Simulation summary

- SnPt2S6 (space group P-3m1): PBE+D3(BJ) (remark: doubtful: the gap is so narrow that the bands may be inverted) electron band mass 0.59 m_0
- Ga5P2As3 (space group R3m): GGA-PBEsol electron band mass 0.06 m_0
- ZrGeSi2O8 (space group P2/m), (100) biaxial strain, ε = +2%: r2SCAN meta-GGA electron band mass 0.67 m_0
- rutile HfO2, +2% uniaxial deformation along [110]: GGA-PBE electron band mass 0.72 m_0
- HfSSe (space group P3m1), +1.5% biaxial strain in the (0001) plane: DFT-LDA electron band mass 0.54 m_0
- ordered Sn0.1Si0.9 (space group I-4): revPBE (remark: doubtful) electron band mass 0.27 m_0
- NaLiAsPN4 (space group I-4): GGA-PBEsol electron band mass 0.52 m_0
- 1:2 ordered perovskite Ba3MgNb2O9, P = 10 GPa: optB86b-vdW electron band mass 0.71 m_0
- Al2SnO5 (space group Pnma): GGA-PBE electron band mass 0.36 m_0
- ordered Ca0.5Sr0.5ZrO3 (space group Amm2): GGA-PBEsol electron band mass 0.88 m_0
- TiBrCl (space group Fddd): DFT-LDA (remark: doubtful) electron band mass 1.45 m_0
- ordered W0.75Mo0.25S1.5Se0.5 (space group P3m1), +1.5% uniaxial deformation along [11-20]: PBE+D3(BJ) electron band mass 0.65 m_0
- GaB2N2P (space group P3m1), at 5 GPa: GGA-PBEsol electron band mass 0.40 m_0
- CdZn2SeTe2 (space group Cm), (010) biaxial strain, ε = +2.4%: vdW-DF2 (remark: doubtful: the gap is so narrow that the bands may be inverted) electron band mass 0.05 m_0
- MgV2O6 (space group C2/m): GGA-PBEsol (remark: doubtful) electron band mass 2.69 m_0
- CdMnS2 (space group Cm), +2.4% uniaxial deformation along [100]: DFT-LDA electron band mass 0.23 m_0